AlP (P4₂/mnm)
functional: sX-LDA
wavenumber of the lowest-lying optical phonon at the Brillouin zone centre (negative if imaginary): 47.32 cm⁻¹

PbNiO₃ (R3c)
functional: r²SCAN
remark: doubtful: the cells may be in different spin or electronic states, so their differences needn't come from the stated change
wavenumber of the lowest-lying optical phonon at the Brillouin zone centre (negative if imaginary): 67.12 cm⁻¹

Mg₃SSe₂ (Immm), under 10 GPa
functional: GGA-PBEsol
wavenumber of the lowest-lying optical phonon at the Brillouin zone centre (negative if imaginary): 114.8 cm⁻¹
lattice thermal conductivity (κxx + κyy + κzz)/3 at 300 K: 16.40 W/mK
Tr(κL)/3 at 300 K with zero isotopic mass variance: 17.10 W/mK

InRaO₆I (P312)
functional: B3LYP
wavenumber of the lowest-lying optical phonon at the Brillouin zone centre (negative if imaginary): 75.15 cm⁻¹

MoTiSe₂Te₂ (P6̄m2)
functional: rVV10
wavenumber of the lowest-lying optical phonon at the Brillouin zone centre (negative if imaginary): 20.17 cm⁻¹

Sn₂PtFeNb₂ (I4̄2d), under biaxial strain of -3% in the (100) plane
functional: HSE
wavenumber of the lowest-lying optical phonon at the Brillouin zone centre (negative if imaginary): 101.5 cm⁻¹

LaSeO3F (P21/m)
functional: SevenNet-l3i5+D3(BJ) (machine-learned potential)
wavenumber of the lowest-lying optical phonon at the Brillouin zone centre (negative if imaginary): 32.95 cm⁻¹

AlCsSe₃ (Cc), under biaxial strain of +1.6% in the (001) plane
functional: B3LYP
wavenumber of the lowest-lying optical phonon at the Brillouin zone centre (negative if imaginary): 15.35 cm⁻¹